hexagonal intermetallic TiNbAl(10-10) surface (space group P6_3/mmc, No. 194), slab thickness = 7.9 Å by r²SCAN (remark: doubtful) -> density of states within about 0.2 eV of the Fermi energy 0.907 states/eV per atom
hexagonal intermetallic FePt3(0001) surface (space group P6_3/mmc, No. 194), slab thickness = 8.9 Å by HSE (remark: doubtful) -> density of states within about 0.2 eV of the Fermi energy 0.473 states/eV per atom, DOS spin polarization near EF -6.92 %
FeCo2B, (010) film, about 10 Å thick, with Mn for the outermost Co by HSEsol -> density of states within about 0.2 eV of the Fermi energy 0.292 states/eV per atom, DOS spin polarization near EF -25.05 %, maximum local spin moment 3.833 Bohr magnetons
Rh2B (space group Pnma), (010) surface, 3.8 Å film by HSE -> density of states within about 0.2 eV of the Fermi energy 0.731 states/eV per atom
rutile VO2 (space group P42/mnm), (101) surface, 11.9 Å film by LDA -> density of states within about 0.2 eV of the Fermi energy 0.582 states/eV per atom, DOS spin polarization near EF 7.46 %, maximum local spin moment 1.109 Bohr magnetons
trigonal praseodymium aluminum silicide PrAl2Si2 (space group P-3m1, No. 164) by BEEF-vdW -> density of states within about 0.2 eV of the Fermi energy 1.108 states/eV per atom, DOS spin polarization near EF 80.57 %, maximum local spin moment 2.141 Bohr magnetons
monoclinic Mo2TaS3Se3 (space group Cm, No. 8), atomically thin sheet, 1 monolayer by LDA -> density of states within about 0.2 eV of the Fermi energy 0.390 states/eV per atom
MgPd2As (space group Cmcm), (001) surface, 14.4 Å film by LDA -> density of states within about 0.2 eV of the Fermi energy 0.423 states/eV per atom
BaAgZn2 (space group R-3m), (11-20) surface, 9.0 Å film by r2SCAN+SOC -> density of states within about 0.2 eV of the Fermi energy 0.614 states/eV per atom
CaSn2, (10-10) film, about 12 Å thick, with Ge for the outermost Sn by LDA -> density of states within about 0.2 eV of the Fermi energy 0.588 states/eV per atom
trigonal TaVCSe2 (space group P3m1, No. 156), atomically thin sheet, 1 monolayer by rVV10 -> density of states within about 0.2 eV of the Fermi energy 0.240 states/eV per atom
hexagonal intermetallic TiCu2Al(10-10) surface (space group P6_3/mmc, No. 194), slab thickness = 3.5 Å by LDA -> density of states within about 0.2 eV of the Fermi energy 1.177 states/eV per atom